Task: estimate the r2SCAN+SOC result for rhombohedral Ca<sub>4</sub>S<sub>3</sub> [R-3m] (remark: doubtful: it includes the strain energy of another functional's geometry).
Answer: E<sub>f</sub> -2.09 eV atom⁻¹

Task: estimate the BEEF-vdW result for orthorhombic CdHg<sub>3</sub>Se<sub>2</sub>Te<sub>2</sub> [Cmm2].
Answer: E<sub>f</sub> -0.17 eV atom⁻¹

Q: What does DFT-LDA give for orthorhombic HfMnCoPt [Pmmm]?
A: The E<sub>f</sub> is -0.44 eV atom⁻¹.

Q: What does PET-OMat-S (machine-learned potential) give for rhombohedral Ga<sub>2</sub>B<sub>5</sub>As<sub>2</sub>Sb<sub>5</sub> [R3m]?
A: The E<sub>f</sub> is 0.35 eV atom⁻¹.

Q: What does DFT (PBEsol) give for tetragonal SrLaRu<sub>2</sub>Si<sub>2</sub> [P4mm]?
A: The E<sub>f</sub> is -0.68 eV atom⁻¹.

Q: What does RPA@r2SCAN give for Ti2Al2C3 [C2/m]?
A: The E<sub>f</sub> is -0.39 eV atom⁻¹.

Task: estimate the r2SCAN+rVV10 result for Mg8TiSi3S16 [Pm] (remark: doubtful: it includes the strain energy of another functional's geometry).
Answer: E<sub>f</sub> -1.44 eV atom⁻¹

Task: estimate the MS1 result for C6H12As2O8 [P-1] (remark: doubtful: it includes the strain energy of another functional's geometry).
Answer: E<sub>f</sub> -0.59 eV atom⁻¹

Q: What does DFT-LDA give for Sc2BiS [R-3m]?
A: The E<sub>f</sub> is -1.40 eV atom⁻¹.

Task: estimate the r2SCAN meta-GGA result for tetragonal ScPt<sub>5</sub>Sb [P4/mmm].
Answer: E<sub>f</sub> -0.82 eV atom⁻¹

Q: What does DFT-LDA give for tetragonal MgK<sub>2</sub>SiSe<sub>4</sub> [I-42m]?
A: The E<sub>f</sub> is -0.88 eV atom⁻¹.

Q: What does SevenNet-0 (machine-learned potential) give for Ba2SrZr2TiO9 [P-3m1]?
A: The E<sub>f</sub> is -3.21 eV atom⁻¹.